According to HISS, the (110) surface of SrGeF6 (Fm-3m) (5.9 Å film) has an E_vac − E_VBM of 11.1 eV. At the HISS+SOC level, the (010) surface of beta-RbSiH3 (t_film = 13.4 Å) shows an E_vac − E_VBM of 4.6 eV.